Calculated properties

Calculations on SrPt2Ag3 in P6/mmm, No. 191 with BEEF-vdW yield a density of states within about 0.2 eV of the Fermi level of 0.333 states/eV per atom, a shear modulus (Hill average) of 33.10 GPa, a Young's modulus (Hill average) of 87.33 GPa, an elastic constant C11 of 114.2 GPa, an elastic constant C12 of 58.46 GPa and an elastic constant C13 of 57.21 GPa.